DFT results

1. Ti(N(CH3)2)Cl adsorbed on Al-terminated Al3Ti(110): rev-vdW-DF2 (remark: the program warned about an electronic state) shortest bond from adsorbate Ti to surface Ti 2.62 Å, shortest bond from adsorbate Ti to surface Al 2.81 Å, shortest bond from adsorbate N to surface Al 2.01 Å, shortest bond from adsorbate Cl to surface Al 2.60 Å, Ti-N bond length within the adsorbate 2.08 Å, C-N bond length within the adsorbate 1.48 Å
2. Ti(N(CH3)2)Cp adsorbed on Al-terminated γ-TiAl(110): rev-vdW-DF2 shortest bond from adsorbate Ti to surface Ti 2.82 Å, shortest bond from adsorbate Ti to surface Al 2.84 Å, shortest bond from adsorbate N to surface Al 1.97 Å, Ti-N bond length within the adsorbate 2.19 Å, C-N bond length within the adsorbate 1.47 Å, longest Ti-C bond length within the adsorbate 2.43 Å